Calculated properties

formula	symmetry	theory	calculated energy band gap [eV]
monoclinic Hf₂SnSe₅Te	No. 8	HSE06+D3(BJ)	0.39